Simulation summary

rev-vdW-DF2 run on reaction Rh(cod)(Cp)* → Rh(Cp)* + cod* on Rh(111) precovered with 7.6 CO per nm², 1.57 nm² cell, cod: 1,5-cyclooctadiene (remark: the barrier may be too high, as the path starts above the reactants' lowest state; DFT didn't follow the whole path) finished: r(Rh···C) of the scissile bond in the transition structure = 2.27 angstrom, ν_imag of the transition state (magnitude, slab frozen) = 160 cm^-1, net Bader charge of the adsorbate at the transition state = 0.87 e, ΔZPE‡ (forward) = -0.11 eV